formula & space group & case & method & computed band gap [eV] \\
\hline
rhombohedral intermetallic Ta4Mo & R-3m, No. 166 & uniaxially strained by +1.5% along [11-20] & HISS & 0.0 \\